First-principles data

crystal	space group	functional	volume [Å³/atom]
Ge5Si	P3m1	DFT (PBEsol)	22.3
Co$_3$Pd	C2/m, #12	BLYP	12.8